Within HSE06, Ta₂NbW₅ (#69) is found to have a density of states within about 0.4 eV of the Fermi level of 0.468 states/eV per atom.

MnCuSn (#62) was studied in r2SCAN, where its density of states within about 0.4 eV of the Fermi level equals 0.493 states/eV per atom, its spin polarisation near the Fermi level equals -39.84 % and its largest spin moment on one atom equals 3.872 μB.

Within LDA, TiMo₃S₂Te₆ (#156) is found to have a density of states within about 0.4 eV of the Fermi level of 0.330 states/eV per atom.

Within r2SCAN, Y₆Au₄AlGa (#69) is found to have a density of states within about 0.4 eV of the Fermi level of 0.527 states/eV per atom.

V₆MnCo (#65) (at 5 GPa) was studied in r2SCAN, where its density of states within about 0.4 eV of the Fermi level equals 0.816 states/eV per atom.

Within r2SCAN, Fe₂Pd₁₂ZnHg (#139) (no spin) is found to have a density of states within about 0.4 eV of the Fermi level of 1.354 states/eV per atom.

VO₂ (vanadium(IV) oxide) (#60) was studied in r2SCAN+SOC, where its density of states within about 0.4 eV of the Fermi level equals 0.338 states/eV per atom, its largest spin moment on one atom equals 1.141 μB and its largest orbital moment on one atom, in size equals 0.028 μB.

Ti₂NbMoSe₈ (#8) (+0.5% biaxial strain in the (100) plane) was studied in r2SCAN+rVV10, where its density of states within about 0.4 eV of the Fermi level equals 0.399 states/eV per atom, its spin polarisation near the Fermi level equals 8.42 % and its largest spin moment on one atom equals 0.877 μB.

Within LDA, V₂W₂S₇Te (#156) is found to have a density of states within about 0.4 eV of the Fermi level of 0.431 states/eV per atom, a spin polarisation near the Fermi level of -2.86 % and a largest spin moment on one atom of 0.327 μB.

Within vdW-DF2, Ge₂SSe₃ (#2) is found to have a density of states within about 0.4 eV of the Fermi level of 0.378 states/eV per atom.

In₅BAlP₇ (#160) was studied in SG4, where its density of states within about 0.4 eV of the Fermi level equals 0.052 states/eV per atom.

Within rVV10, Lu₂Br₅ (#11) (+1.5% uniaxial strain along [010]) (remark: doubtful: the average over energy may be far from the value at the Fermi level itself, and can even change the other way) is found to have a density of states within about 0.4 eV of the Fermi level of 0.370 states/eV per atom.

Mg₃HfTi₂Ag₆ (#65) (on the lattice of Mg3HfTi2Pd6) was studied in PBEsol, where its density of states within about 0.4 eV of the Fermi level equals 0.695 states/eV per atom, its spin polarisation near the Fermi level equals 7.62 % and its largest spin moment on one atom equals 0.719 μB.

Sb7AlN4P4 (P3m1) (on the lattice of In7AlN4P4) was studied in LDA, where its density of states within about 0.4 eV of the Fermi level equals 0.341 states/eV per atom.

HfZrTi₂Pd₂ (#139) (I4/mmm order with 100% unlike pairs) was studied in r2SCAN, where its density of states within about 0.4 eV of the Fermi level equals 0.703 states/eV per atom.

CrZn₃ (#139) (spins alternating (100) planes) was studied in HSE06, where its density of states within about 0.4 eV of the Fermi level equals 0.349 states/eV per atom and its largest spin moment on one atom equals 3.732 μB.